Compound  Symmetry  System  Functional  Remark  Result
In  R-3m  -  r2SCAN  -  density of states within about 0.4 eV of the Fermi level 0.404 states/eV per atom; highest zone-centre vibration of the computed cell 136.6 cm⁻¹
NiCu2Al  P2/m  -  LDA  -  density of states within about 0.2 eV of the Fermi level 0.446 states/eV per atom; mean Fermi velocity 5.406 10⁵ m/s
BaSrTi2O6 (BST 50/50)  Fm-3m  +0.5% biaxial strain in the (001) plane  GLLB-SC  doubtful  hole mass (harmonic mean over directions) 1.749 m_e
Na2S (disodium sulfide)  P63/mmc  -  GW (G0W0@PBE)  -  theoretical smallest direct gap 3.108 eV